Calculated properties

compound & case & method & remark & result \\
\hline
the transition state of the gas-phase ligand exchange AlH2(C2H5) + SiH4 → AlH3 + SiH3CH2CH3 & singlet path & ωB97X-D3(BJ) & - & Al-C distance (breaking bond) 2.09 Å; Al-C Mayer bond order (breaking bond) 0.57; Si-H distance (breaking bond) 1.70 Å; Si-H Mayer bond order (breaking bond) 0.44; Al-H distance (forming bond) 1.66 Å; Al-H Mayer bond order (forming bond) 0.46 \\
an intermediate of the gas-phase ligand exchange AlH(C2H5)2 + BH3 → AlH2(C2H5) + BH2CH2CH3 & singlet, with both the old and the new bonds & ωB97X-D3(BJ) & - & Al-C distance (bond that the reaction breaks) 2.20 Å; Al-C Mayer bond order (bond that the reaction breaks) 0.39; B-H distance (bond that the reaction breaks) 1.29 Å; B-H Mayer bond order (bond that the reaction breaks) 0.54; Al-H distance (bond that the reaction forms) 1.75 Å; Al-H Mayer bond order (bond that the reaction forms) 0.41 \\
gas-phase insertion Al(CH3CH(CH3)O)(CH3)2 + SiHCl → Al(CH3CH(CH3)O)(SiHClCH3)(CH3) & - & ωB97X-D3(BJ) & - & Al-C distance (broken bond, in the product) 3.72 Å; Al-C Mayer bond order (broken bond, in the product) 0.00; Al-Si distance (new bond in the product) 2.44 Å; Al-Si Mayer bond order (new bond in the product) 0.86; Si-C distance (new bond in the product) 1.87 Å; Si-C Mayer bond order (new bond in the product) 1.13 \\
intermediate minimum on the potential energy surface for the gas-phase ligand exchange Mo(CH2CHCH2)4 + AlCl3 → Mo(CH2CHCH2)3Cl + Al(CH2CHCH2)Cl2 & S = 0, new bonds formed and old bonds not yet broken & ωB97X-D3(BJ) & - & Al-C distance (bond that the reaction forms) 1.98 Å; Al-C Mayer bond order (bond that the reaction forms) 0.97 \\
Al(C2H5)2(CH3O) + CH3OH → Al(C2H5)(CH3O)2 + C2H6 (gas-phase protonolysis) & - & ωB97X-D3(BJ) & - & Al-C distance (reacting bond in the first reactant) 1.96 Å; Al-C Mayer bond order (reacting bond in the first reactant) 1.03; Hirshfeld charge on the Al in the first reactant 0.60 e; H-O distance (reacting bond in the second reactant) 0.96 Å; H-O Mayer bond order (reacting bond in the second reactant) 0.98 \\
reactant complex of the gas-phase ligand exchange Rh(EtCp)(cod) + AlH3 → RhH(cod) + AlH2(EtCp) & singlet; cod: 1,5-cyclooctadiene & ωB97X-D3(BJ) & - & Al-C distance (bond that the reaction forms) 2.85 Å; Al-C Mayer bond order (bond that the reaction forms) 0.12 \\
association complex formed by AlH(C2H5)(CH3) and Zn(C2H5)2 in the gas phase before they exchange ligands to yield AlH(C2H5)2 and Zn(C2H5)(CH3) & multiplicity: singlet & ωB97X-D3(BJ) & - & Al-C distance (bond that the reaction breaks) 1.96 Å; Al-C Mayer bond order (bond that the reaction breaks) 1.13; Zn-C distance (bond that the reaction breaks) 2.28 Å; Zn-C Mayer bond order (bond that the reaction breaks) 0.35; Al-C distance (bond that the reaction forms) 2.08 Å; Al-C Mayer bond order (bond that the reaction forms) 0.70 \\
the reactant complex of the gas-phase ligand exchange Pt(CH3)2(cod) + Al(C2H5)3 → Pt(C2H5)(CH3)(cod) + Al(C2H5)2(CH3) & singlet; cod: 1,5-cyclooctadiene & ωB97X-D3(BJ) & - & Al-C distance (bond that the reaction forms) 3.02 Å; Al-C Mayer bond order (bond that the reaction forms) 0.10 \\
transition structure for formation of Al(CH3)BrCl and BBr2CH3 via gas-phase ligand exchange of Al(CH3)2Cl with BBr3 & S = 0 pathway & ωB97X-D3(BJ) & - & Al-C distance (breaking bond) 1.99 Å; Al-C Mayer bond order (breaking bond) 0.90; B-Br distance (breaking bond) 1.98 Å; B-Br Mayer bond order (breaking bond) 1.05; Al-Br distance (forming bond) 2.57 Å; Al-Br Mayer bond order (forming bond) 0.41 \\
transition state of the gas-phase ligand exchange Ni(CH2CHCH2)Cp + Al(C2H5)3 → Ni(C2H5)Cp + Al(CH2CHCH2)(C2H5)2 & step 2 of the 2-step path with 2S+1 = 1 & ωB97X-D3(BJ) & spin-contaminated & Al-C distance (bond that the reaction forms) 2.01 Å; Al-C Mayer bond order (bond that the reaction forms) 1.07 \\
the gas-phase protolysis AlH(CH3)I + HI → AlHI2 + CH4 & - & ωB97X-D3(BJ) & - & Al-C distance (reacting bond in the first reactant) 1.94 Å; Al-C Mayer bond order (reacting bond in the first reactant) 1.11; Hirshfeld charge on the Al in the first reactant 0.49 e; H-I distance (reacting bond in the second reactant) 1.61 Å; H-I Mayer bond order (reacting bond in the second reactant) 0.99 \\